Crystal  Case  Theory  Remark  Result
Si–Sn oxidation by H2O2(aq) in SiGeSn modeled as the Si(OH)3-SnH3 cluster  3 further explicit waters, etchant at 1 mol/L, multistep oxidation  r²SCAN-D4/SMD//B3LYP-D4  this method missed its lab check; the vibrations don't confirm a saddle  G(TS1) − G(separated reactants) for Si–O formation at 25 °C 54.3 kJ/mol
Si(NH2)2F-NHSiH3 + HF reaction in water (Si–N bond breaking, silicon nitride cluster model)  2 further explicit waters, etchant at 1 mol/L, associative path  DLPNO-CCSD(T)/CBS//B3LYP-D4 plus ωB97M-V/SMD solvation  this method missed its lab check; in ωB97M-V/SMD it lies below a neighboring minimum, so is no barrier from that side  G(TS1) − G(separated reactants) for Si–F formation at 25 °C 28.6 kJ/mol; free energy of the H-transfer transition state TS3 relative to the isolated reactants at 25 °C -26.6 kJ/mol
aqueous-phase silicon–nitrogen bond hydrolysis assisted by H3PO4 in silicon nitride modeled as the Si(NH2)F2-N(SiH3)2 cluster  3 further explicit waters, etchant at 1 mol/L, associative path  r²SCAN-D4/SMD//B3LYP-D4  this method missed its lab check; in ωB97M-V/SMD it lies below a neighboring minimum, so is no barrier from that side  G(TS1) − G(separated reactants) for Si–O formation at 25 °C 32.0 kJ/mol; G_rel of the 2nd TS (H transfer, 25 °C, reference: reactants at infinite separation) -2.3 kJ/mol
the aqueous cleavage of the Si-Br bond of Si(SiH3)3-Br (a cluster model of silicon after a halogen's etch) by water (helped by HF)  3 further explicit waters, etchant at 1 mol/L, associative path  ωB97M-V/C-PCM//B3LYP-D4  this method missed its lab check; no saddle was found, so a constrained structure stands in for it  G(TS1) − G(separated reactants) for Si–O formation at 25 °C 45.1 kJ/mol
Ge–Si oxidation by H2O2(aq) in SiGe modeled as the Ge(SiH3)(OH)2-SiH3 cluster  2 further explicit waters, etchant at 1 mol/L, multistep oxidation  r²SCAN-D4/SMD//B3LYP-D4  this method missed its lab check; in ωB97M-V/SMD it lies below a neighboring minimum, so is no barrier from that side  G(TS1) − ΣG(isolated reactants) at 25 °C (Si–O bond formation and 2 H transfers) 62.1 kJ/mol; G_rel of the 2nd TS (H transfer, 25 °C, reference: reactants at infinite separation) 63.3 kJ/mol
the aqueous cleavage of the B-O bond of BF2-OSi(OH)3 (a cluster model of borosilicate glass) by water (helped by H3PO4)  3 further explicit waters, etchant at 1 mol/L, associative path  LC-ωPBE-D3(BJ)/SMD//B3LYP-D4  this method missed its lab check; no saddle was found, so a constrained structure stands in for it; in ωB97M-V/SMD it lies below a neighboring minimum, so is no barrier from that side  G(TS1) − G(separated reactants) for B–O formation at 25 °C 13.5 kJ/mol
wet-etch step in which aqueous F⁻ breaks the Si-O bond of the SiO2 cluster model SiF3-OSi(OH)F2  3 further explicit waters, etchant at 1 mol/L, associative path  PBE0-D3(BJ)/SMD//B3LYP-D4  this method missed its lab check; no saddle was found, so a constrained structure stands in for it  G(TS1) − ΣG(isolated reactants) at 25 °C (Si–O bond formation and 2 H transfers) 9.9 kJ/mol
Si–N bond-breaking reaction between HF2⁻ and a cluster mimicking silicon nitride (SiF3-NH2) under aqueous conditions  3 further explicit waters, etchant at 1 mol/L, associative path  LC-ωPBE-D3(BJ)/SMD//B3LYP-D4  this method missed its lab check; no saddle was found, so a constrained structure stands in for it  G(TS1) − G(separated reactants) for Si–F formation at 25 °C 35.1 kJ/mol